Simulation summary

LDA predicts that rhombohedral Zn2SnGeO6 (space group R3) (remark: doubtful: it includes the strain energy of another functional's geometry) has a formation energy from the elements of -1.86 eV/atom. MS-B86bl predicts that tetragonal MnPt6In (space group P4/mmm) has a formation energy from the elements of -0.42 eV/atom. r²SCAN gives triclinic Fr3CuAg2Bi2 (space group P-1) (P-1 atomic arrangement with 33% mixed pairs) (remark: doubtful: it includes the strain energy of another functional's geometry) a formation energy from the elements of -0.24 eV/atom. PET-OMat-S (machine-learned potential) gives Ti3Cr5 (space group Cmmm) a formation energy from the elements of 0.07 eV/atom. HSE06 predicts that tetragonal YRh2InGe (space group P4/nmm) (remark: doubtful: it includes the strain energy of another functional's geometry) has a formation energy from the elements of -0.96 eV/atom. WC predicts that SrAsP (space group Pna21) (remark: doubtful: it includes the strain energy of another functional's geometry) has a formation energy from the elements of -0.68 eV/atom. vdW-DF-C09 gives monoclinic Bi8SeS5 (space group C2/m) (remark: doubtful: it includes the strain energy of another functional's geometry) a formation energy from the elements of -0.36 eV/atom. GGA-PBEsol gives Sn2Zr2O (space group P4/mmm) a formation energy from the elements of -0.93 eV/atom. GAM gives Hg5SnSe5Te (space group Pmm2) a formation energy from the elements of -0.06 eV/atom. rVV10 predicts that trigonal TiVHf2S8 (space group P-3m1) has a formation energy from the elements of -1.41 eV/atom. PET-MAD-S 1.6 (machine-learned potential) gives rhombohedral Cd3ZnS4 (space group R-3m) a formation energy from the elements of -0.73 eV/atom. HSE06 gives tetragonal ZnSnSb2 (space group I-42d) a formation energy from the elements of -0.12 eV/atom. revTPSS predicts that trigonal Nb10Si6C (space group P-31m) (remark: doubtful: it includes the strain energy of another functional's geometry) has a formation energy from the elements of -0.82 eV/atom. GGA-PBEsol predicts that Mn6WFe (space group Amm2) (remark: doubtful) has a formation energy from the elements of 0.09 eV/atom. r²SCAN gives WTeO6 (space group P2/m) a formation energy from the elements of -1.62 eV/atom. PET-OMat-S (machine-learned potential) gives tetragonal TiTa4Co5 (space group P4/mmm) a formation energy from the elements of -0.18 eV/atom. TPSS predicts that hexagonal HfScAl (space group P63/mmc) has a formation energy from the elements of -0.22 eV/atom. GGA-PBEsol gives rhombohedral CaGeC2O6 (space group R-3) a formation energy from the elements of -1.78 eV/atom. HSE06 gives trigonal Ba2PbS3 (space group P-3m1) (P3m1 atomic arrangement with 17% mixed pairs) a formation energy from the elements of -1.70 eV/atom. r²SCAN predicts that rhombohedral YIrH6 (space group R-3m) has a formation energy from the elements of -0.53 eV/atom. PET-MAD-S 1.6+D3(BJ) (machine-learned potential) gives orthorhombic AuC6F5 (space group Cmcm) a formation energy from the elements of -0.69 eV/atom. SCAN gives rhombohedral PdAu2Sn4 (space group R-3m) (remark: doubtful: it includes the strain energy of another functional's geometry) a formation energy from the elements of -0.25 eV/atom. HSE06 gives Mn5Fe2Co7 (space group P4/mmm) (remark: doubtful: the cell isn't fully relaxed) a formation energy from the elements of -0.19 eV/atom. GGA-PBEsol gives tetragonal Zr8In4Cd3Ga (space group I4/mmm) a formation energy from the elements of -0.33 eV/atom. RPA@r2SCAN gives tetragonal Sc2ZrPd (space group P4/mmm) a formation energy from the elements of -0.43 eV/atom. PET-OMAD-S (machine-learned potential) predicts that CdGa4P4S (space group R3m) has a formation energy from the elements of -0.43 eV/atom. MS-B86bl predicts that monoclinic In4N2PAs (space group Cm) (remark: doubtful: it includes the strain energy of another functional's geometry) has a formation energy from the elements of 0.21 eV/atom. GGA-PBEsol gives monoclinic Mn2Ag2AsS6 (space group C2/c) a formation energy from the elements of -0.34 eV/atom. GGA-PBEsol predicts that monoclinic La3Al15Zr5O37 (space group Cc) (remark: doubtful: the cell isn't fully relaxed) has a formation energy from the elements of -3.11 eV/atom. SCAN gives tetragonal Mg2CuAlSe4 (space group I-42m) (remark: doubtful: it includes the strain energy of another functional's geometry) a formation energy from the elements of -1.07 eV/atom. PET-MAD-S 1.6 (machine-learned potential) gives trigonal TiSn3S7Te (space group P3m1) (remark: doubtful: it includes the strain energy of another functional's geometry) a formation energy from the elements of -0.67 eV/atom. r2SCAN+D3(BJ) gives triclinic C10H8ClNO2S (space group P-1) a formation energy from the elements of -0.13 eV/atom.